ZnSiO3 in P63/mmc by r²SCAN -> theoretical density 5.01 g/cm^3, formation energy with respect to competing phases 345 meV per atom, cohesive energy per atom 5.08 eV/atom [experiment: ZnSiO3 (ilmenite, R-3): density 5.253 g/cm³ (X-ray density, powder X-ray diffraction)]
Zr2Fe2Sn in P4/mbm by PBEsol -> theoretical density 8.09 g/cm^3, formation energy with respect to competing phases 144 meV per atom, N(EF) 0.90 per eV per atom
Sc2Si in R-3 by r²SCAN -> theoretical density 3.21 g/cm^3, formation energy with respect to competing phases 17 meV per atom, cohesive energy per atom 4.94 eV/atom, N(EF) 0.61 per eV per atom
tetragonal Mg4VO5 in I4/m, No. 87 by r²SCAN+U -> theoretical density 3.99 g/cm^3, formation energy with respect to competing phases 12 meV per atom
orthorhombic Ca3Zn2O5 in Pmn21, No. 31 by r²SCAN -> theoretical density 4.22 g/cm^3, cohesive energy per atom 4.90 eV/atom
orthorhombic BaZnAl2S5 in Pna21, No. 33 by r²SCAN -> theoretical density 3.19 g/cm^3, cohesive energy per atom 4.33 eV/atom
orthorhombic SrHgHf2O6 in Cmcm, No. 63 by r²SCAN -> theoretical density 9.31 g/cm^3, formation energy with respect to competing phases 32 meV per atom, cohesive energy per atom 6.22 eV/atom
orthorhombic GdIrO3 in Pnma, No. 62 by r²SCAN -> theoretical density 11.28 g/cm^3, formation energy with respect to competing phases 99 meV per atom, cohesive energy per atom 6.15 eV/atom
monoclinic Sr3Ti2TcO9 in C2/m, No. 12 by r²SCAN+U -> theoretical density 5.49 g/cm^3, formation energy with respect to competing phases 3 meV per atom
monoclinic NiPtS2 in C2/m, No. 12 by r²SCAN+rVV10 -> theoretical density 8.29 g/cm^3, formation energy with respect to competing phases 173 meV per atom, cohesive energy per atom 4.64 eV/atom
InTaF8 in P21/c by r²SCAN+rVV10 -> theoretical density 4.74 g/cm^3, formation energy with respect to competing phases 17 meV per atom, cohesive energy per atom 5.02 eV/atom
orthorhombic BaV3Rh5 in Cmcm, No. 63 by r²SCAN -> theoretical density 8.31 g/cm^3, formation energy with respect to competing phases 79 meV per atom, cohesive energy per atom 5.13 eV/atom, N(EF) 0.72 per eV per atom